Computed values

A Zn atom (bonded to 3 O and 1 H; to 5 O without the defect; 1.68 Å from the defect) at an O vacancy holding two H (charge 0; as two H on metals; the missing O was bonded to 2 Ga and 1 Zn; nearest metals Ga at 1.8 Å, Zn at 2.0 Å, Ga at 2.8 Å, Zn at 3.2 Å and Zn at 3.3 Å) in amorphous Ga-Zn oxide (Ga:Zn = 1:5) was studied in r²SCAN (remark: not checked against measurements; a learned potential made the glass; includes a lasting rearrangement of the glass; with the core hole its sign may differ), where its initial-state ΔBE(Zn 1s) vs. the Zn mean in the defect-free film equals 0.36 eV and its change in the atom's initial-state Zn 1s binding energy on introducing the defect equals 0.48 eV.
Within r²SCAN, a Zn atom (bonded to 3 O; to 4 O without the defect; 3.88 Å from the defect) at an O vacancy holding one H (charge -1; as H on metal; the missing O was bonded to 4 Zn; nearest metals Zn at 1.9 Å, Zn at 1.9 Å, Zn at 2.0 Å, Zn at 2.5 Å and In at 3.0 Å) in amorphous In-Zn-O with In:Zn = 1:5 (remark: not checked against measurements; a learned potential made the glass; it may ionize in a larger cell; metals trap two of the electrons, and in HSE06 such forms are almost never as stable as charge +1; without the cell's charged background, about 0.2 eV higher per unit of positive charge; with the core hole its sign may differ) is found to have an initial-state ΔBE(Zn 1s) vs. the Zn mean in the defect-free film of 0.31 eV and a change in the atom's initial-state Zn 1s binding energy on introducing the defect of 0.10 eV.
A Zn atom (neighbours O at 1.90, 1.93 and 2.11 Å; H at 1.55 Å; nearest metal Zn at 2.55 Å; 1.55 Å from the defect) at an O vacancy with one H 3.5 Å away (charge -1; as H on metal; the missing O was bonded to 1 In and 3 Zn; the metals nearest to the vacant site are Zn at 1.5 Å, Zn at 2.0 Å, Zn at 2.1 Å, In at 2.1 Å and In at 3.5 Å) in amorphous In-Zn-O with In:Zn = 1:3 was studied in r²SCAN (remark: not checked against measurements; a learned potential made the glass; it may ionize in a larger cell; metals trap two of the electrons, and in HSE06 such forms are almost never as stable as charge +1; without the cell's charged background, about 0.2 eV higher per unit of positive charge; with the core hole its sign may differ), where its initial-state ΔBE(Zn 1s) vs. the Zn mean in the defect-free film equals 0.88 eV and its change in the atom's initial-state Zn 1s binding energy on introducing the defect equals 0.86 eV.
Within r²SCAN, a Zn atom (bonded to 4 O; 1.82 Å from the defect) at an O vacancy (charge +2; the missing O was bonded to 1 Ga and 2 Zn; nearest metals Zn at 1.8 Å, Ga at 2.4 Å, Zn at 2.5 Å, Zn at 2.7 Å and Ga at 2.8 Å) in In-Ga-Zn oxide (amorphous, 1:3:6 metal atomic ratio) (remark: not checked against measurements; a learned potential made the glass; includes a lasting rearrangement of the glass; without the cell's charged background, about 0.2 eV higher per unit of positive charge; with the core hole its sign may differ) is found to have an initial-state ΔBE(Zn 1s) vs. the Zn mean in the defect-free film of 0.80 eV and a change in the atom's initial-state Zn 1s binding energy on introducing the defect of 0.20 eV.
Within r²SCAN, a Zn atom (bonded to 4 O; 3.56 Å from the defect) at an O vacancy holding two H (charge 0; as two H on metals; the missing O was bonded to 2 In and 2 Zn; nearest metals In at 2.2 Å, In at 2.2 Å, Zn at 2.4 Å, Zn at 3.1 Å and Zn at 3.1 Å) in amorphous In-Ga-Zn oxide (In:Ga:Zn = 2:1:3) (remark: not checked against measurements; a learned potential made the glass; with the core hole its sign may differ) is found to have an initial-state ΔBE(Zn 1s) vs. the Zn mean in the defect-free film of -0.25 eV and a change in the atom's initial-state Zn 1s binding energy on introducing the defect of -0.24 eV.
Within r²SCAN, a Zn atom (bonded to 5 O; 3.31 Å from the defect) at an O vacancy holding one H (charge -1; as H on metal; the missing O was bonded to 3 In; nearest metals In at 1.7 Å, In at 2.3 Å, In at 2.5 Å, In at 3.0 Å and In at 3.0 Å) in amorphous In-Zn-O with In:Zn = 2:1 (remark: not checked against measurements; a learned potential made the glass; the structure isn't a minimum in HSE06; it may ionize in a larger cell; metals trap two of the electrons, and in HSE06 such forms are almost never as stable as charge +1; without the cell's charged background, about 0.2 eV higher per unit of positive charge; with the core hole its sign may differ) is found to have an initial-state ΔBE(Zn 1s) vs. the Zn mean in the defect-free film of 0.05 eV and a change in the atom's initial-state Zn 1s binding energy on introducing the defect of -0.04 eV.
Within r²SCAN, a Zn atom (bonded to 5 O; to 6 O without the defect; 2.34 Å from the defect) at an O vacancy (charge 0; the missing O was bonded to 2 Ga and 1 Zn; nearest metals Ga at 1.5 Å, Ga at 1.5 Å, Zn at 2.3 Å, Ga at 2.9 Å and Ga at 3.3 Å) in amorphous Ga-Zn-O with Ga:Zn = 2:1 (remark: not checked against measurements; a learned potential made the glass; with the core hole its sign may differ) is found to have an initial-state ΔBE(Zn 1s) vs. the Zn mean in the defect-free film of 0.03 eV and a change in the atom's initial-state Zn 1s binding energy on introducing the defect of 0.37 eV.
A Zn atom (bonded to 5 O; 3.95 Å from the defect) at interstitial H (charge +1; as a hydroxyl; nearest metals Ga at 2.3 Å, Ga at 2.4 Å, Ga at 2.7 Å, Ga at 2.9 Å and Ga at 3.0 Å) in amorphous Ga-Zn-O with Ga:Zn = 5:1 was studied in r²SCAN (remark: not checked against measurements; a learned potential made the glass; without the cell's charged background, about 0.2 eV higher per unit of positive charge; with the core hole its sign may differ), where its initial-state ΔBE(Zn 1s) vs. the Zn mean in the defect-free film equals -0.22 eV and its change in the atom's initial-state Zn 1s binding energy on introducing the defect equals -0.01 eV.
Within r²SCAN, a Zn atom (bonded to 5 O; 3.56 Å from the defect) at interstitial H (charge +1; as a hydroxyl; nearest metals Ga at 2.5 Å, In at 2.6 Å, In at 2.8 Å, In at 3.1 Å and In at 3.3 Å) in In-Ga-Zn oxide (amorphous, 3:2:1 metal atomic ratio) (remark: not checked against measurements; a learned potential made the glass; without the cell's charged background, about 0.2 eV higher per unit of positive charge; with the core hole its sign may differ) is found to have an initial-state ΔBE(Zn 1s) vs. the Zn mean in the defect-free film of -0.04 eV and a change in the atom's initial-state Zn 1s binding energy on introducing the defect of 0.01 eV.
Within r²SCAN, a Zn atom (bonded to 5 O; 3.76 Å from the defect) at an O vacancy holding one H (charge -1; as H on metal; the missing O was bonded to 3 In and 1 Ga; nearest metals In at 1.8 Å, Ga at 1.9 Å, In at 2.4 Å, In at 2.8 Å and In at 3.4 Å) in In-Ga-Zn oxide (amorphous, 10:1:1 metal atomic ratio) (remark: not checked against measurements; a learned potential made the glass; it may ionize in a larger cell; metals trap two of the electrons, and in HSE06 such forms are almost never as stable as charge +1; without the cell's charged background, about 0.2 eV higher per unit of positive charge; with the core hole its sign may differ) is found to have an initial-state ΔBE(Zn 1s) vs. the Zn mean in the defect-free film of 0.01 eV and a change in the atom's initial-state Zn 1s binding energy on introducing the defect of -0.12 eV.
A Zn atom (bonded to 4 O; 2.57 Å from the defect) at interstitial H (charge +1; as a hydroxyl; nearest metals Ga at 2.5 Å, Zn at 2.5 Å, Zn at 2.6 Å, In at 2.8 Å and Ga at 3.0 Å) in In-Ga-Zn oxide (amorphous, 1:2:1 metal atomic ratio) was studied in r²SCAN (remark: not checked against measurements; a learned potential made the glass; without the cell's charged background, about 0.2 eV higher per unit of positive charge; with the core hole its sign may differ), where its initial-state ΔBE(Zn 1s) vs. the Zn mean in the defect-free film equals 0.46 eV and its change in the atom's initial-state Zn 1s binding energy on introducing the defect equals 0.12 eV.
A Zn atom (bonded to 4 O; 3.11 Å from the defect) at interstitial H (charge -1; as a hydroxyl; nearest metals Zn at 2.5 Å, Zn at 2.8 Å, In at 2.8 Å, In at 2.8 Å and Zn at 2.8 Å) in In-Ga-Zn oxide (amorphous, 5:1:3 metal atomic ratio) was studied in r²SCAN (remark: not checked against measurements; a learned potential made the glass; it may ionize in a larger cell; metals trap two of the electrons, and in HSE06 such forms are almost never as stable as charge +1; includes a lasting rearrangement of the glass; without the cell's charged background, about 0.2 eV higher per unit of positive charge; with the core hole its sign may differ), where its initial-state ΔBE(Zn 1s) vs. the Zn mean in the defect-free film equals 0.06 eV and its change in the atom's initial-state Zn 1s binding energy on introducing the defect equals 0.37 eV.
A Zn atom (bonded to 4 O; 3.82 Å from the defect) at an O vacancy holding one H (charge -1; as H on metal; the missing O was bonded to 2 Ga and 1 Zn; nearest metals Zn at 1.7 Å, Ga at 1.7 Å, Ga at 2.1 Å, Zn at 3.4 Å and Ga at 3.5 Å) in amorphous Ga-Zn oxide (Ga:Zn = 1:1) was studied in r²SCAN (remark: not checked against measurements; a learned potential made the glass; metals trap two of the electrons; without the cell's charged background, about 0.2 eV higher per unit of positive charge; with the core hole its sign may differ), where its initial-state ΔBE(Zn 1s) vs. the Zn mean in the defect-free film equals 0.10 eV and its change in the atom's initial-state Zn 1s binding energy on introducing the defect equals -0.30 eV.
Within r²SCAN, a Zn atom (bonded to 4 O; 2.83 Å from the defect) at an O vacancy with one H 2.1 Å away (charge -1; as H on metal; the missing O was bonded to 1 Ga and 3 Zn; the metals nearest to the vacant site are Ga at 1.5 Å, Zn at 1.7 Å, Zn at 1.8 Å, Zn at 2.0 Å and Zn at 3.3 Å) in In-Ga-Zn oxide (amorphous, 1:1:2 metal atomic ratio) (remark: not checked against measurements; a learned potential made the glass; it may ionize in a larger cell; metals trap two of the electrons, and in HSE06 such forms are almost never as stable as charge +1; without the cell's charged background, about 0.2 eV higher per unit of positive charge; with the core hole its sign may differ) is found to have an initial-state ΔBE(Zn 1s) vs. the Zn mean in the defect-free film of -0.18 eV and a change in the atom's initial-state Zn 1s binding energy on introducing the defect of -0.06 eV.
A Zn atom (bonded to 5 O; to 4 O without the defect; 3.95 Å from the defect) at an O vacancy holding one H (charge +1; as H on metal; the missing O was bonded to 2 In, 1 Ga and 1 Zn; nearest metals Ga at 1.9 Å, In at 2.3 Å, Zn at 2.5 Å, In at 2.7 Å and In at 3.9 Å) in In-Ga-Zn oxide (amorphous, 4:1:1 metal atomic ratio) was studied in r²SCAN (remark: not checked against measurements; a learned potential made the glass; without the cell's charged background, about 0.2 eV higher per unit of positive charge; with the core hole its sign may differ), where its initial-state ΔBE(Zn 1s) vs. the Zn mean in the defect-free film equals 0.37 eV and its change in the atom's initial-state Zn 1s binding energy on introducing the defect equals 0.08 eV.
Within r²SCAN, a Zn atom (bonded to 4 O; 2.82 Å from the defect) at interstitial H (charge -1; as a hydroxyl; nearest metals Zn at 2.4 Å, Zn at 2.5 Å, Zn at 2.8 Å, Zn at 2.8 Å and Zn at 2.8 Å) in amorphous In-Zn-O with In:Zn = 1:1 (remark: not checked against measurements; a learned potential made the glass; it may ionize in a larger cell; metals trap two of the electrons, and in HSE06 such forms are almost never as stable as charge +1; without the cell's charged background, about 0.2 eV higher per unit of positive charge; with the core hole its sign may differ) is found to have an initial-state ΔBE(Zn 1s) vs. the Zn mean in the defect-free film of 0.27 eV and a change in the atom's initial-state Zn 1s binding energy on introducing the defect of 0.17 eV.
Within r²SCAN, a Zn atom (bonded to 4 O; to 5 O without the defect; 2.42 Å from the defect) at an O vacancy holding two H (charge 0; as two H on metals; the missing O was bonded to 1 Ga and 3 Zn; nearest metals Ga at 1.7 Å, Zn at 2.2 Å, Zn at 2.4 Å, Zn at 2.5 Å and Zn at 3.3 Å) in amorphous Ga-Zn-O with Ga:Zn = 1:2 (remark: not checked against measurements; a learned potential made the glass; includes a lasting rearrangement of the glass; with the core hole its sign may differ) is found to have an initial-state ΔBE(Zn 1s) vs. the Zn mean in the defect-free film of -0.10 eV and a change in the atom's initial-state Zn 1s binding energy on introducing the defect of 0.42 eV.
A Zn atom (bonded to 4 O; 3.38 Å from the defect) at interstitial H (charge +1; as a hydroxyl; nearest metals Ga at 2.3 Å, Ga at 2.4 Å, Zn at 2.5 Å, Zn at 2.9 Å and Ga at 3.1 Å) in In-Ga-Zn oxide (amorphous, 1:3:2 metal atomic ratio) was studied in r²SCAN (remark: not checked against measurements; a learned potential made the glass; includes a lasting rearrangement of the glass; without the cell's charged background, about 0.2 eV higher per unit of positive charge; with the core hole its sign may differ), where its initial-state ΔBE(Zn 1s) vs. the Zn mean in the defect-free film equals 0.02 eV and its change in the atom's initial-state Zn 1s binding energy on introducing the defect equals 0.00 eV.
A Zn atom (bonded to 4 O; 2.87 Å from the defect) at interstitial H (charge -1; as H on metal; nearest metals Zn at 1.8 Å, In at 1.9 Å, Ga at 2.9 Å, Zn at 2.9 Å and In at 3.1 Å) in In-Ga-Zn oxide (amorphous, 1:4:1 metal atomic ratio) was studied in r²SCAN (remark: not checked against measurements; a learned potential made the glass; usually not the lowest form at this charge; without the cell's charged background, about 0.2 eV higher per unit of positive charge; with the core hole its sign may differ), where its initial-state ΔBE(Zn 1s) vs. the Zn mean in the defect-free film equals -0.08 eV and its change in the atom's initial-state Zn 1s binding energy on introducing the defect equals -0.13 eV.
Within r²SCAN, a Zn atom (bonded to 4 O; 3.88 Å from the defect) at interstitial H (charge -1; as a hydroxyl; nearest metals In at 2.6 Å, Zn at 2.6 Å, Zn at 2.6 Å, In at 2.7 Å and In at 2.8 Å) in amorphous In-Ga-Zn oxide (In:Ga:Zn = 2:1:2) (remark: not checked against measurements; a learned potential made the glass; it may ionize in a larger cell; metals trap two of the electrons, and in HSE06 such forms are almost never as stable as charge +1; without the cell's charged background, about 0.2 eV higher per unit of positive charge; with the core hole its sign may differ) is found to have an initial-state ΔBE(Zn 1s) vs. the Zn mean in the defect-free film of -0.05 eV and a change in the atom's initial-state Zn 1s binding energy on introducing the defect of -0.09 eV.